tetragonal americium oxychloride (P4/nmm), +0.75% [110] uniaxial strain by AM05+U → net moment 2.00 μB per atom